First-principles data

Formula; System; Method; Remark; Initial-state chemical shift of the O 1s binding energy from its mean in the defect-free film [eV]; Initial-state contribution to the O 1s binding energy shift, referenced to the same atom with no defect present [eV]
reduced-density amorphous InGaZnO4 (ρ = 5.24 g cm⁻³); "O atom (bonded to 2 In and 2 Zn; 3.01 Å from the defect) at an O vacancy holding one H (charge -1; as H on metal; the missing O was bonded to 2 In and 1 Ga; nearest metals In at 1.6 Å, In at 2.0 Å, In at 2.9 Å, In at 3.5 Å and Ga at 3.5 Å)"; r²SCAN; "not checked against measurements; a learned potential made the glass; metals trap two of the electrons, and in HSE06 such forms are almost never as stable as charge +1; without the cell's charged background, about 0.2 eV higher per unit of positive charge; with the core hole its sign may differ"; 0.38; -0.08